Computed values

MoCl5 adsorbed on a full inhibitor layer of CF3COOH (bound by CF3COOH → C2OF3* + O* + ½ H2; 3.9 per nm²) on pristine Mo(110) (1.54 nm² cell, gas at 10 Pa) was studied in transition-state theory on r2SCAN+rVV10 (remark: not checked against measurements; with estimated vibrations), where its log10 of the equilibrium fractional coverage by the intact molecule at 400 °C, ignoring reactions equals -8.5. Mo(CO)6 adsorbed on a full inhibitor layer of butyl(dimethylamino)dimethylsilane (bound by SiMe2(nBu)(NMe2) + H* → SiC6H15* + C2H7N; 2.1 per nm²) on amorphous SiO2 surface with an OH density of 4.1 nm⁻² (1.45 nm² cell, gas at 10 Pa) was studied in transition-state theory on HSE06-D3(BJ)//r2SCAN+rVV10 (remark: not checked against measurements; one patch of a glass that a learned potential made; the slab has a lower form; with estimated vibrations), where its log10 of the equilibrium fractional coverage by the intact molecule at 250 °C, ignoring reactions equals -8.4. RuO4 adsorbed on a full inhibitor layer of ethanol (bound by EtOH → C2H5O* + ½ H2; 5.7 per nm²), less one molecule per cell, on pristine Ru(0001) (1.57 nm² cell, gas at 10 Pa) was studied in transition-state theory on optB88-vdW//r2SCAN+rVV10 (remark: not checked against measurements; the adsorbed precursor is ionized, so this holds only at about one per cell; with estimated vibrations), where its log10 of the equilibrium fractional coverage by the intact molecule at 250 °C, ignoring reactions equals -1.4. Within transition-state theory on r2SCAN+rVV10, tricarbonyl(trimethylenemethane)ruthenium adsorbed on a full inhibitor layer of methanesulfonic acid (bound by MeSO3H → CH3SO3* + ½ H2; 5.4 per nm²) on bare Cu(111) (1.48 nm² cell, gas at 10 Pa) (remark: not checked against measurements; the reference layer relaxed to a lower form; with estimated vibrations) is found to have a log10 of the equilibrium fractional coverage by the intact molecule at 250 °C, ignoring reactions of -9.6. Within transition-state theory on rev-vdW-DF2//r2SCAN+rVV10, MoCl5 adsorbed on fully OH-covered 4H-SiC(0001) with one OH on each top Si site (0.98 nm² cell, gas at 10 Pa) (remark: not checked against measurements; on the hexagonally stacked one of this polytype's two terraces) is found to have a log10 of the equilibrium fractional coverage by the intact molecule at 250 °C, ignoring reactions of -10.0. Chlorotrimethylsilane adsorbed on amorphous Al2O3 with 7.2 OH per nm² (1.11 nm² cell, gas at 10 Pa) was studied in transition-state theory on rev-vdW-DF2//r2SCAN+rVV10 (remark: not checked against measurements; one patch of a glass that a learned potential made; the slab has a lower form), where its log10 of the equilibrium fractional coverage by the intact molecule at 250 °C, ignoring reactions equals -6.8. Within transition-state theory on r2SCAN+rVV10, HfCl4 adsorbed on a full inhibitor layer of ethanol (bound by EtOH → C2H5O* + ½ H2; 5.4 per nm²) on pristine Co(0001) (1.47 nm² cell, gas at 10 Pa) (remark: not checked against measurements; it binds more strongly between the inhibitors; rates may be too high at low temperature; with estimated vibrations) is found to have a log10 of the equilibrium fractional coverage by the intact molecule at 250 °C, ignoring reactions of -9.8. MoO2Cl2 adsorbed on a full inhibitor layer of benzoic acid (bound by PhCOOH + NH2* → C7H5O2* + NH3; 4.3 per nm²) on amorphous Si3N4 with 4.3 NH2 and 4.3 NH per nm² (1.16 nm² cell, gas at 10 Pa) was studied in transition-state theory on optB88-vdW//r2SCAN+rVV10 (remark: not checked against measurements; one patch of a glass that a learned potential made; the slab has a lower form; with estimated vibrations), where its log10 of the equilibrium fractional coverage by the intact molecule at 400 °C, ignoring reactions equals -9.6. Within transition-state theory on r2SCAN+rVV10, MoCl5 adsorbed on a full inhibitor layer of iodoethane (bound by EtI → C2H4* + I* + ½ H2; 2.7 per nm²), less one molecule per cell, on pristine W(110) (1.48 nm² cell, gas at 10 Pa) (remark: not checked against measurements; the inhibitors move aside, over an unknown barrier; the reference layer relaxed to a lower form; with estimated vibrations) is found to have a log10 of the equilibrium fractional coverage by the intact molecule at 400 °C, ignoring reactions of 0.0. Within transition-state theory on ωB97M-V//r2SCAN+rVV10, tetrakis(tert-butoxo)hafnium adsorbed on a full inhibitor layer of aniline (bound by aniline + OH* → C6H6N* + H2O; 4.2 per nm²) on amorphous HfO2 surface with an OH density of 6.7 nm⁻² (1.19 nm² cell, gas at 10 Pa) (remark: not checked against measurements; crowded by its periodic images; one patch of a glass that a learned potential made; with estimated vibrations) is found to have a log10 of the equilibrium fractional coverage by the intact molecule at 250 °C, ignoring reactions of -6.3. MoO2Cl2 adsorbed on a full inhibitor layer of (dimethylamino)trimethylsilane (bound by SiMe3(NMe2) + H* → SiC3H9* + C2H7N; 3.4 per nm²) on amorphous TiO2 surface with an OH density of 4.1 nm⁻² (1.46 nm² cell, gas at 10 Pa) was studied in transition-state theory on HSE06-D3(BJ)//r2SCAN+rVV10 (remark: not checked against measurements; one patch of a glass that a learned potential made; with estimated vibrations), where its log10 of the equilibrium fractional coverage by the intact molecule at 400 °C, ignoring reactions equals -8.7. MoO2Cl2 adsorbed on a full inhibitor layer of thiophene (bound by thiophene → C4H3S* + ½ H2; 3.9 per nm²), less one molecule per cell, on bare TiN(100) slab (1.78 nm² cell, gas at 10 Pa) was studied in transition-state theory on r2SCAN+rVV10 (remark: not checked against measurements; its electronic state is in doubt; with estimated vibrations), where its log10 of the equilibrium fractional coverage by the intact molecule at 400 °C, ignoring reactions equals 0.0. Tetrakis(dimethylamido)hafnium adsorbed on a full inhibitor layer of 3-hexyne (bound by hexyne → C6H9* + H*; 2.6 per nm²) on clean (001) surface of C54-TiSi2 (1.57 nm² cell, gas at 10 Pa) was studied in transition-state theory on rev-vdW-DF2//r2SCAN+rVV10 (remark: not checked against measurements; the slab has a lower form; with estimated vibrations), where its log10 of the equilibrium fractional coverage by the intact molecule at 250 °C, ignoring reactions equals -10.9. MoO2Cl2 adsorbed on AlN(0001) with 75% of the surface Al atoms bearing NH2 and 25% bearing NH3 (1.00 nm² cell, gas at 10 Pa) was studied in transition-state theory on optB88-vdW//r2SCAN+rVV10 (remark: not checked against measurements; includes a surface proton's move; the polar slab has an unscreened field), where its log10 of the equilibrium fractional coverage by the intact molecule at 250 °C, ignoring reactions equals -8.6. Bis(ethylcyclopentadienyl)ruthenium adsorbed on a full inhibitor layer of (dimethylamino)trimethylsilane (bound by SiMe3(NMe2) + H* → SiC3H9* + C2H7N; 3.4 per nm²) on amorphous InGaZnO4 surface with an OH density of 6.9 nm⁻² (1.16 nm² cell, gas at 10 Pa) was studied in transition-state theory on rev-vdW-DF2//r2SCAN+rVV10 (remark: not checked against measurements; crowded by its periodic images; one patch of a glass that a learned potential made; the slab has a lower form; with estimated vibrations), where its log10 of the equilibrium fractional coverage by the intact molecule at 250 °C, ignoring reactions equals -8.8. Within transition-state theory on HSE06-D3(BJ)//r2SCAN+rVV10, HfCl4 adsorbed on a full inhibitor layer of butylphosphonic acid (bound by BuPO3H2 + OH* → PC4H10O3* + H2O; 4.7 per nm²) on amorphous Ta2O5 with 4.7 OH per nm² (1.27 nm² cell, gas at 10 Pa) (remark: not checked against measurements; one patch of a glass that a learned potential made; the slab has a lower form; with estimated vibrations) is found to have a log10 of the equilibrium fractional coverage by the intact molecule at 250 °C, ignoring reactions of -7.9. Within transition-state theory on rev-vdW-DF2//r2SCAN+rVV10, pyridine adsorbed on a-WO3 surface (4.1 OH nm⁻²) representing the native oxide of tungsten (1.46 nm² cell, gas at 10 Pa) (remark: not checked against measurements; one patch of a glass that a learned potential made) is found to have a log10 of the equilibrium fractional coverage by the intact molecule at 250 °C, ignoring reactions of -3.6.